DFT results

## MgV2Ga4 in I4/mmm, No. 139
AM05 results
formation energy: -0.2 eV per atom

## KBiS2 in P-3m1
r2SCAN results
formation energy: -0.9 eV per atom

## IrRhZnAl in F-43m
HSEsol+SOC results
volume: 13 Å³ per atom

## Sc2Zn in Cmcm
r2SCAN results
formation energy: -0.3 eV per atom

## TiPd3Au2 in Cmmm
HSE06 results
formation energy: -0.5 eV per atom

## Li3BiSe3S in Cm, No. 8
RS-DDH results
theoretical smallest direct gap: 1.764 eV

## Ga5AlNP5 in Cm, No. 8
r2SCAN results
highest zone-centre vibration of the computed cell: 542.5 cm⁻¹

## Ba2CN2Cl2 in C2/m, No. 12
WC results
remark: doubtful
hole mass (harmonic mean over directions): 2.582 m_e

## RaSnCl3F3 in P1, No. 1
r2SCAN results
mean electronic relative permittivity: 2.569
long-wavelength refractive index (mean over directions): 1.603

## Ag3PdNi in P2/m, No. 10
HSE06 results
remark: doubtful
net magnetic moment: 0.2 μB per atom

## CeSH in P63/mmc, No. 194
PET-OMat-S (machine-learned potential) results
formation energy: -1.5 eV per atom

## ordered CdSn0.5Si0.5P2 in I-4, No. 82, (110) in-plane biaxial strain of -2.4%
HSE06 results
theoretical band gap: 2.0 eV

## Cs3TeO4F in P-43m
HSE06 results
theoretical smallest direct gap: 5.114 eV

## Ir2Ni in P-3m1, No. 164, under uniaxial strain of +2% in the [11-20] direction
PBEsol results
volume: 13 Å³ per atom

## MoRu2 in Cmcm, No. 63
MACE-MPA-0 (machine-learned potential) results
lowest optical phonon at the zone centre (negative if imaginary): 104.2 cm⁻¹

## HfSn2O6 in P-31m, No. 162, +2.4% [0001] uniaxial strain, lateral dimensions fixed
r2SCAN results
static dielectric constant: 17

## ErAuCu4 in F-43m, No. 216, (001) in-plane biaxial strain of +2.4%
PBEsol results
density of states within about 0.2 eV of the Fermi level: 1.420 states/eV per atom
spin polarisation near the Fermi level: -57.99 %
largest spin moment on one atom: 2.589 μB
energy relative to the unstrained cell: 8.736 meV/atom
mean in-plane stress, positive in tension: 3.818 GPa

## CoNiP in P4/nmm, No. 129
PBEsol results
remark: without LO-TO splitting
highest zone-center phonon frequency: 493 cm⁻¹

## ScTiPd4Al2 in P4/mmm, No. 123
PBEsol results
remark: without LO-TO splitting
highest zone-center phonon frequency: 316 cm⁻¹

## YMoO3 in Pnma, No. 62, under uniaxial strain of -1.2% in the [001] direction
PBEsol results
remark: not the ground state
theoretical band gap: 0.0 eV

## ordered Si0.5Ge0.375Sn0.125 in Cm, No. 8, (001) in-plane biaxial strain of -2%
PBEsol results
remark: without LO-TO splitting
highest zone-center phonon frequency: 498 cm⁻¹

## MgYAlGe2 in P3m1
HSE06 results
remark: without LO-TO splitting
highest zone-center phonon frequency: 303 cm⁻¹

## ordered Cs0.5K0.5LiTe in P4mm, No. 99
HSEsol results
theoretical band gap: 2.9 eV

## Ga7N3Sb2As2 in P1, No. 1
optB88-vdW results
remark: doubtful: it includes the strain energy of another functional's geometry
formation energy: -0.1 eV per atom